Relaxed structures from a DFT study of the gas-phase protolysis TaH3Cp2 + CH3CH2OH → TaH2(CH3CH2O)Cp2 + H2

They can include metastable forms and fragments. Learned potentials proposed many of the starting structures.

A free molecule (12 C, 17 H, 1 O and 1 Ta atoms, singlet), relaxed in ωB97X-D3(BJ):
31
pbc="F F F"
Ta -0.233 0.343 0.477
C 0.652 -1.238 -3.518
H 0.138 -1.33 -4.49
H 0.933 -2.247 -3.177
H 1.579 -0.663 -3.669
C -0.239 -0.552 -2.489
H -0.543 0.448 -2.858
H -1.183 -1.13 -2.378
O 0.425 -0.445 -1.266
C -0.882 -2.039 0.48
H -0.628 -2.626 -0.4
C -0.036 -1.81 1.579
H 0.947 -2.251 1.735
C -0.714 -0.911 2.469
H -0.354 -0.58 3.441
C -1.959 -0.577 1.893
H -2.729 0.047 2.339
C -2.046 -1.243 0.628
H -2.881 -1.188 -0.066
C 0.423 2.464 1.423
H -0.292 3.135 1.892
C 1.175 1.457 2.067
H 1.131 1.208 3.125
C 2.048 0.859 1.097
H 2.757 0.053 1.279
C 1.844 1.525 -0.125
H 2.306 1.256 -1.072
C 0.809 2.477 0.043
H 0.408 3.134 -0.726
H -1.503 1.41 0.977
H -1.351 1.014 -0.709

The reactants' complex (12 C, 19 H, 1 O and 1 Ta atoms, singlet), relaxed in ωB97X-D3(BJ):
33
pbc="F F F"
Ta 0.159 0.595 -1.143
C -0.268 2.659 -0.015
H 0.544 3.353 0.191
C -1.083 2.648 -1.185
H -1.011 3.342 -2.019
C -2.006 1.58 -1.059
H -2.766 1.305 -1.789
C -1.781 0.942 0.199
H -2.321 0.087 0.603
C -0.725 1.625 0.85
H -0.332 1.394 1.837
C -0.831 -0.958 -2.65
H -1.806 -0.755 -3.09
C -0.591 -1.652 -1.424
H -1.339 -2.065 -0.75
C 0.811 -1.726 -1.235
H 1.314 -2.213 -0.404
C 1.44 -1.048 -2.317
H 2.511 -0.916 -2.454
C 0.421 -0.599 -3.208
H 0.581 -0.082 -4.151
H 1.783 1.285 -1.049
H 1.128 0.162 0.268
H 0.681 1.643 -2.438
C 0.862 -0.589 3.819
H 1.461 -0.852 4.706
H -0.052 -0.076 4.159
H 1.453 0.118 3.213
C 0.51 -1.831 3.013
H 1.435 -2.351 2.695
H -0.061 -2.542 3.632
O -0.309 -1.541 1.889
H 0.189 -0.94 1.306
